Computed values

According to r²SCAN on HSE06 geometries, C on B's site next to Si on B's site in h-BN (space group P63/mmc) (at the measured lattice, charge +1, spin 1/2, about C1 symmetry, nucleus: B with 3 N at 1.41 to 1.51 Å, 2.62 Å from the atom with the most spin) (remark: in a test radical the isotropic part was over 25% off the all-electron value) has an isotropic ¹¹B hyperfine coupling constant of -2.35 MHz and a ¹¹B anisotropic hyperfine constant b (A∥ = a + 2b) of -0.62 MHz.